Simulation summary

When NaAlTe2 in P-3m1 is calculated with DFT-LDA (remark: doubtful: it includes the strain energy of another functional's geometry), the formation energy is -0.63 eV/atom.

We ran HSE on Ag2SnAsP in P2/m (1 + 1 superlattice) (remark: doubtful: it includes the strain energy of another functional's geometry) and found that its formation energy is 0.15 eV/atom.

When InS in Fm-3m is calculated with RPA@r²SCAN, the formation energy is -0.57 eV/atom. Measurements on InS (Pnnm) find a formation enthalpy of -138.1 kJ/mol, or -0.7157 eV/atom (298.15 K).

We ran optB86b-vdW on Ta4MnP in P4/mcc (remark: doubtful: it includes the strain energy of another functional's geometry) and found that its formation energy is -0.36 eV/atom.

When V2SnSb in Pmma (2 + 2 superlattice) is calculated with SevenNet-l3i5 (machine-learned potential), the formation energy is -0.13 eV/atom.

We ran PET-MAD-S 1.6 (machine-learned potential) on MoWPt4 in Pmmm (SL with (m, n) = (1, 1)) and found that its formation energy is -0.37 eV/atom.

When A15 Nb3Rh is calculated with r²SCAN, the formation energy is -0.32 eV/atom.

We ran rev-vdW-DF2 on CaCdGa3 in I-4m2 (remark: doubtful: it includes the strain energy of another functional's geometry) and found that its formation energy is -0.33 eV/atom.

When Li2GeTe3 in Imm2 is calculated with GGA-PBEsol, the formation energy is -0.45 eV/atom.

When HfTiBr3Cl3 in P31m (SL with (m, n) = (3, 3)) is calculated with rev-vdW-DF2 (remark: doubtful), the formation energy is -1.72 eV/atom.

When BaPt2Ag2Au in Cccm is calculated with HSE, the formation energy is -0.39 eV/atom.

We ran PET-OMat-S (machine-learned potential) on U2AsPS2 in P4/nmm (2 + 2 superlattice) and found that its formation energy is -1.16 eV/atom.

We ran HSE on MgCo2In in P4/mmm (remark: doubtful: it includes the strain energy of another functional's geometry) and found that its formation energy is 0.32 eV/atom.

When Hf2TaNbSi2 in Pma2 (SL with (m, n) = (2, 2)) is calculated with PET-MAD-S 1.6 (machine-learned potential), the formation energy is -0.71 eV/atom.

We ran PET-MAD-S 1.6 (machine-learned potential) on ZrTaV4 in Pmma (SL with (m, n) = (2, 2)) and found that its formation energy is -0.02 eV/atom.

When MgLa2C2 in I4/mmm is calculated with r²SCAN, the formation energy is -0.02 eV/atom.

We ran PET-OMat-S (machine-learned potential) on SrNiCuAu in Pm (1 + 1 superlattice) and found that its formation energy is -0.24 eV/atom.

When BaLi2O2 in I41/amd is calculated with GGA-PBEsol, the formation energy is -1.99 eV/atom.

We ran HSE on NaPoSeS in I-4m2 (SL with (m, n) = (1, 1)) (remark: doubtful: it includes the strain energy of another functional's geometry) and found that its formation energy is -0.51 eV/atom.

When SrCaVO3 in P2/m (SL with (m, n) = (1, 1)) is calculated with HSE (remark: not the ground state), the formation energy is -2.66 eV/atom.

When Fe3Ni3C2 in P321 (SL with (m, n) = (1, 1)) is calculated with r²SCAN-L (remark: doubtful: it includes the strain energy of another functional's geometry), the formation energy is 0.12 eV/atom.

When In2S in Cmcm is calculated with PET-MAD-S 1.6 (machine-learned potential), the formation energy is -0.41 eV/atom.

We ran DFT-LDA on Ti3Nb in Pmmn (remark: doubtful: it includes the strain energy of another functional's geometry) and found that its formation energy is 0.07 eV/atom.

When Cu3FeSe2S2 in Cmm2 (SL with (m, n) = (1, 1)) is calculated with HSE, the formation energy is -0.30 eV/atom.